Task: estimate the LDA result for tetragonal zirconium oxysulfide ((001) plane strained biaxially by +1%).
Answer: E(ε) − E(0) 2.934 meV per atom and mean in-plane normal stress in the tension-positive convention 3.484 GPa

Task: estimate the PET-OMAD-S+D3(BJ) (machine-learned potential) result for SnPbCs₂I₆ (space group Pmc2₁) (+1.5% biaxial strain in (001), no Poisson relaxation).
Answer: E(ε) − E(0) 2.029 meV per atom and mean in-plane normal stress in the tension-positive convention 0.519 GPa

Task: estimate the r2SCAN result for AlGaIn₂Se₆ (space group R3) (+3% [0001] uniaxial strain).
Answer: E(ε) − E(0) 6.181 meV per atom and tension-positive uniaxial stress 2.869 GPa

Task: estimate the GFN1-xTB (tight binding) result for NiCo₂RuSi₈ (space group P2/m) (+1% biaxial strain in (001), no Poisson relaxation).
Answer: E(ε) − E(0) 2.835 meV per atom and mean in-plane normal stress in the tension-positive convention 2.914 GPa